When orthorhombic Hg3CdTeSSe2 (Amm2) is calculated with SevenNet-0 (machine-learned potential), the lowest optical phonon frequency at Γ (imaginary shown as negative) is 15.83 cm^-1.
We ran SevenNet-0 (machine-learned potential) on rhombohedral BaSbO3 (R-3) (under biaxial strain of -0.75% in the (11-20) plane) and found that its average volume per atom is 15.6 Å³ per atom.
When fergusonite TaLuO4 (C2/c) (-2.4% (001) biaxial strain, out-of-plane dimension fixed) is calculated with r2SCAN+SOC, the strain-induced change in total energy is 17.54 meV per atom and the mean in-plane stress (negative in compression) is -10.57 GPa.
We ran vdW-DF-cx on Fe2CoNi (F222) and found that its calculated VBM–CBM gap is 0.00 eV.
We ran MS-PBEl on orthorhombic MoHfGe2 (Imm2) and found that its average volume per atom is 17.9 Å³ per atom.
We ran rSCAN on TaSi3Ge4 (R3m) and found that its density of states within about 0.2 eV of the Fermi energy is 0.495 states/eV per atom.
When monoclinic InCoSi (P21/m) is calculated with hybrid DFT (HSE06), the ΔHf is -0.02 eV per atom.
We ran PET-OMAD-S (machine-learned potential) on Ti3Pt3Ge2Pb (I-4m2) (remark: without LO-TO splitting) and found that its highest optical phonon frequency at Γ is 277 cm^-1.
When AsPO4 (Cmcm) is calculated with PBEsol+D3, the ΔHf is -1.73 eV per atom.
When trigonal Sc2MgC2 (P-3m1) is calculated with DFT (r2SCAN), the crystallographic density Dx is 3.419 g/cm³, the ⟨dNN⟩ is 2.351 angstrom, the a-axis lattice constant is 3.951 angstrom, the c-axis length is 4.966 angstrom and the mean Sc-site bond distance (CN = 4) is 2.318 angstrom.
We ran DFT (PBEsol) on orthorhombic VTi3Zr2O2 (Imm2) (-2.4% uniaxial deformation along [010]) and found that its calculated VBM–CBM gap is 0.00 eV.
We ran MACE-MPA-0 (machine-learned potential) on trigonal Pb2Ba (P-3m1) and found that its average volume per atom is 37.8 Å³ per atom.
We ran r2SCAN+SOC on rhombohedral ZrHfCN (R3m) and found that its average volume per atom is 12.3 Å³ per atom.
When hexagonal Al3IrHf3Si2 (P-62m) is calculated with MACE-MPA-0 (machine-learned potential), the K0 is 153 GPa.
When CdHg2Zn2S5 (R3m) is calculated with DFT (PBEsol) (remark: without LO-TO splitting), the highest optical phonon frequency at Γ is 332 cm^-1.
We ran HSE12s on triclinic TlRb3CsBr5 (P1) and found that its transverse wave speed cT in a polycrystalline solid is 1.278 km/s and its Debye temperature from elastic wave velocities is 121.3 K.